DFT-r2SCAN gives Sc4Zr2C3S3 (C2/c) a formation enthalpy of -1.55 eV atom⁻¹.
DFT-r2SCAN predicts that P3TeO9 (Cc, monoclinic) has a formation enthalpy of -1.89 eV atom⁻¹.
DFT-r2SCAN gives Zn2Au7Ca2 (C2/m, monoclinic) a formation enthalpy of -0.49 eV atom⁻¹.
DFT-r2SCAN predicts that Cs2PbTe2O6 (R-3m, rhombohedral) has a formation enthalpy of -1.42 eV atom⁻¹.